Compound; Space group; Theory; Remark; Result; experiment
Bi₁₂GeO₂₀; I23; GGA-PBEsol; of the electrons alone, at long wavelengths; "n 2.55; birefringence 0.000"; refractive index = 2.548 (single crystal, at 632.8 nm)
chalcopyrite CdGeAs₂; I4̄2d; revPBE; -; formation energy from the elements -0.08 eV/atom; formation enthalpy = -64.8 kJ/mol, or -0.168 eV/atom